Simulation summary

- TiZr₃Hf₂N₆ (P3m1, trigonal), O atom occupying a N lattice site (site 6 of 6), 16.7% O substitution: r2SCAN+rVV10 electronic density of states near the Fermi level (within about 0.4 eV) 0.336 states/eV per atom
- SnZrSe₄ (P2/m, monoclinic), P atom occupying a Se lattice site (next to 2 Sn and 1 Zr), substitution level 1/16: r²SCAN electronic density of states near the Fermi level (within about 0.4 eV) 0.226 states/eV per atom
- MoVS₂Te₂ (P6̄m2, hexagonal), As atom occupying a S lattice site, 12.5% As substitution: DFT-LDA electronic density of states near the Fermi level (within about 0.4 eV) 0.459 states/eV per atom
- PbLi₃ (Fm3̄m, cubic), neutral Li vacancy (next to 8 Li), 32-atom supercell: LAK electronic density of states near the Fermi level (within about 0.4 eV) 0.319 states/eV per atom
- TaScB₄ (Pmmm, orthorhombic), Zr atom occupying a Sc lattice site, substitution level 1/4: GGA-PBE electronic density of states near the Fermi level (within about 0.4 eV) 0.146 states/eV per atom
- IrTiSi₂ (P2₁/m, monoclinic), neutral Ir antisite on the Si site (6-fold site), 32-atom supercell: r²SCAN electronic density of states near the Fermi level (within about 0.4 eV) 0.481 states/eV per atom
- CaMnSi (P4/nmm), neutral Mn vacancy, 24-atom cell: vdW-DF2 electronic density of states near the Fermi level (within about 0.4 eV) 0.724 states/eV per atom, degree of spin polarisation around EF -2.39 %, net spin magnetic moment per cell 10.44 Bohr magnetons, highest spin magnetic moment among all atomic sites 2.125 Bohr magnetons
- TiNbCo4 (F-43m), Zr substituting for Nb, 1 in 4: GGA-PBE electronic density of states near the Fermi level (within about 0.4 eV) 1.491 states/eV per atom, degree of spin polarisation around EF -13.18 %, highest spin magnetic moment among all atomic sites 0.449 Bohr magnetons
- CrTi₂N₃ (Immm, orthorhombic), Bi atom occupying a Ti lattice site, 25% Bi substitution: GGA-PBEsol electronic density of states near the Fermi level (within about 0.4 eV) 0.409 states/eV per atom, degree of spin polarisation around EF -9.46 %, net spin magnetic moment per cell 4.339 Bohr magnetons, highest spin magnetic moment among all atomic sites 2.157 Bohr magnetons
- Zn₆PrLaSi₄ (P6/mmm, hexagonal): GGA-PBEsol electronic density of states near the Fermi level (within about 0.4 eV) 0.909 states/eV per atom, degree of spin polarisation around EF 47.96 %, highest spin magnetic moment among all atomic sites 2.077 Bohr magnetons
- Rh3Al (P63/mmc): WC electronic density of states near the Fermi level (within about 0.4 eV) 0.985 states/eV per atom
- MoTaS₂Se₂ (P3m1, trigonal), neutral Mo vacancy, 24-atom supercell: PBE+D3(BJ) electronic density of states near the Fermi level (within about 0.4 eV) 0.650 states/eV per atom